Computed values

Q: What does DFT-r2SCAN give for the (001) surface of AcIr2Si2 (P21/c)?
A: The surface energy γ is 1.40 J m⁻².

Q: What does DFT-r2SCAN give for a (1 1 1)-oriented LiAg4Cd7In4Se15I surface (P1)?
A: The surface energy γ is 0.38 J m⁻².

Task: estimate the DFT-r2SCAN result for a (3 0 1)-oriented Ni8Ru surface (I4/mmm).
Answer: surface energy γ 2.16 J m⁻²

Q: What does DFT-r2SCAN give for a (1 0 0)-oriented PbMg2O4 surface (Fd-3m)?
A: The surface energy γ is 1.16 J m⁻².

Q: What does r²SCAN+rVV10 give for the (01-12) surface of Ga15PbSnSb15 (R3m)?
A: The surface energy γ is 0.81 J m⁻².

Q: What does r²SCAN+rVV10 give for the (1 0 0) face of niobium oxide phosphate (NbO(PO4)) (P2_12_12_1)?
A: The surface energy γ is 1.03 J m⁻².

Q: What does r²SCAN+rVV10 give for a (0 1 0)-oriented Be3Se2S surface (Imm2)?
A: The surface energy γ is 0.70 J m⁻².

Task: estimate the DFT-r2SCAN result for the (130) surface of Ta29AsN50 (Cm).
Answer: surface energy γ 1.47 J m⁻²

Task: estimate the DFT-r2SCAN result for the (331) surface of ScPtAs (F-43m).
Answer: surface energy γ 1.54 J m⁻²

Task: estimate the r²SCAN+U+rVV10 result for the (110) surface of BiFeO4 (I41md).
Answer: surface energy γ 1.28 J m⁻²

Q: What does r²SCAN+rVV10 give for the (0 0 1) face of dibismuth triselenide (Bi2Se3) (C2/c)?
A: The surface energy γ is 0.12 J m⁻².

Task: estimate the DFT-r2SCAN result for a (10-17)-oriented Be4GeSi2BC3N surface (R3m) (remark: may be polar).
Answer: surface energy γ 2.07 J m⁻²